First-principles data

r2SCAN+rVV10 gives a SnSe2/CuInP2Se6 heterostructure (monolayer on polar monolayer) (polar layer strained into a √3×√3 on 1×1 coincidence cell at 30° rotation, its side without copper facing SnSe2 and its dipole pointing the opposite way) (remark: not checked against measurements) a valence band maximum relative to the vacuum above (at K in the supercell's folded zone) of -6.239 eV, a VBM weight on layer 1 from the bottom of 94 %, a VBM weight on layer 2 from the bottom of 6 %, a conduction band minimum relative to the vacuum above (at M in the supercell's folded zone) of -5.207 eV, a projected weight of the lowest-energy conduction band state on layer 1 from the bottom of 5 % and a projected weight of the lowest-energy conduction band state on layer 2 from the bottom of 95 %.